According to DFT-HSE06, NiAs-type SnAu (uniaxial [0001] strain of +1%, laterally clamped) has a lowest zone-centre optic mode frequency (negative when imaginary) of 51.74 cm⁻¹.

At the GAM level, CuScSe₂ (No. 113) (at the lattice parameters of ScCuS₂) shows a lowest zone-centre optic mode frequency (negative when imaginary) of 58.49 cm⁻¹.

According to DFT-HSE06, TiSi₂C₃ (No. 44) has a lowest zone-centre optic mode frequency (negative when imaginary) of 228.1 cm⁻¹.

According to DFT-PBEsol, Al₂GaZnLa (No. 44) has a lowest zone-centre optic mode frequency (negative when imaginary) of 65.02 cm⁻¹, an electron-phonon coupling parameter of 0.257 and an electronic mean free path at T = 300 K of 11.05 nm.

According to DFT-r2SCAN, wolframite NbInO₄ ([100]–[010] shear strain: +1.5%) has a lowest zone-centre optic mode frequency (negative when imaginary) of 118.6 cm⁻¹.

According to DFT-HSE06, BaIn2 (Imma) (-0.75% biaxial strain in the (001) plane) has a lowest zone-centre optic mode frequency (negative when imaginary) of 62.31 cm⁻¹.

According to DFT-PBEsol, Ti₃N₄ (No. 62) has a lowest zone-centre optic mode frequency (negative when imaginary) of 37.91 cm⁻¹.

At the PET-MAD-S 1.6 (machine-learned potential) level, MgTiAu2 (P63/mmc) shows a lowest zone-centre optic mode frequency (negative when imaginary) of 33.80 cm⁻¹.

At the DFT-PBEsol level, MgGaPO (Pca21) shows a lowest zone-centre optic mode frequency (negative when imaginary) of 85.25 cm⁻¹, a mean electronic dielectric constant ε∞ of 7.244 and an isotropically averaged refractive index n(λ → ∞) of 2.692.

At the DFT-PBEsol level, Ge4Si (R3m) shows a lowest zone-centre optic mode frequency (negative when imaginary) of 46.63 cm⁻¹.

According to SevenNet-l3i5 (machine-learned potential), PdAlSb (F-43m) (on the lattice of NiAlSb) has a lowest zone-centre optic mode frequency (negative when imaginary) of 225.4 cm⁻¹.

At the DFT-HSE06 level, Ca₃GeF₂ (No. 63) (at the lattice parameters of Ca₃SnF₂) shows a lowest zone-centre optic mode frequency (negative when imaginary) of 52.12 cm⁻¹.

According to DFT-PBEsol, ZrYBa₂O₆ (No. 12) ((001) in-plane biaxial strain of +2.4%) has a lowest zone-centre optic mode frequency (negative when imaginary) of 29.65 cm⁻¹.

At the SevenNet-l3i5+D3(BJ) (machine-learned potential) level, PbNa₂K₂O₄ (No. 12) shows a lowest zone-centre optic mode frequency (negative when imaginary) of 92.46 cm⁻¹.

At the DFT-r2SCAN level, TaLaO₄ (No. 15) shows a lowest zone-centre optic mode frequency (negative when imaginary) of 99.23 cm⁻¹, a directionally averaged lattice thermal conductivity κL at 300 K of 3.818 W/m·K and a κl,avg (300 K, no isotope scattering) of 3.820 W/m·K.

According to MEAM (force field), FeSi-type AlPd ((001) in-plane biaxial strain of -1%) has a lowest zone-centre optic mode frequency (negative when imaginary) of 91.06 cm⁻¹.

At the DFT-r2SCAN level, AlGaN₂ (No. 123) (under 6 GPa) shows a lowest zone-centre optic mode frequency (negative when imaginary) of 245.6 cm⁻¹.

According to EAM (force field), Pt₂MoW (No. 25) has a lowest zone-centre optic mode frequency (negative when imaginary) of 10.13 cm⁻¹.

At the DFT-HSE06 level, YTi2 (R-3m) shows a lowest zone-centre optic mode frequency (negative when imaginary) of 97.81 cm⁻¹.

According to DFT-r2SCAN, Al₂Li₂Se₃Te (No. 5) has a lowest zone-centre optic mode frequency (negative when imaginary) of 72.18 cm⁻¹, a mean electronic dielectric constant ε∞ of 4.865 and an isotropically averaged refractive index n(λ → ∞) of 2.206.

According to PET-MAD-S 1.6 (machine-learned potential), YLaMg (No. 63) has a lowest zone-centre optic mode frequency (negative when imaginary) of 57.66 cm⁻¹.

According to HISS, TiS₂ (No. 136) (under 2 GPa) has a lowest zone-centre optic mode frequency (negative when imaginary) of 32.75 cm⁻¹.

At the DFT-r2SCAN level, HgNa₂K₂As₂ (No. 166) shows a lowest zone-centre optic mode frequency (negative when imaginary) of 32.96 cm⁻¹.

At the PET-OMAD-S+D3(BJ) (machine-learned potential) level, Li₂KP (No. 59) shows a lowest zone-centre optic mode frequency (negative when imaginary) of 93.11 cm⁻¹.

According to EAM (force field), Ag₃Pd₅ (No. 65) (uniaxial [010] strain of +1.6%, laterally clamped) has a lowest zone-centre optic mode frequency (negative when imaginary) of 76.46 cm⁻¹.

At the DFT (LDA) level, AgCuCdSiSe4 (I-4) shows a lowest zone-centre optic mode frequency (negative when imaginary) of 35.33 cm⁻¹.

At the SevenNet-l3i5 (machine-learned potential) level, Zr₂Hf₂As (No. 164) shows a lowest zone-centre optic mode frequency (negative when imaginary) of 67.69 cm⁻¹.

According to r2SCAN+rVV10, GeSb₂Se₄ (No. 166) (under 1 GPa) has a lowest zone-centre optic mode frequency (negative when imaginary) of 30.16 cm⁻¹.

At the rVV10 level, LuH₂Br (No. 166) shows a lowest zone-centre optic mode frequency (negative when imaginary) of 44.44 cm⁻¹.

According to SevenNet-l3i5+D3(BJ) (machine-learned potential), RhNbGe (No. 216) has a lowest zone-centre optic mode frequency (negative when imaginary) of 174.3 cm⁻¹.

At the DFT-PBEsol level, Zn₂CdTe₃ (No. 9) ((001) in-plane biaxial strain of -1.5%) shows a lowest zone-centre optic mode frequency (negative when imaginary) of 34.41 cm⁻¹.

According to PET-OMat-S (machine-learned potential), YScAl4 (F-43m) has a lowest zone-centre optic mode frequency (negative when imaginary) of 168.2 cm⁻¹.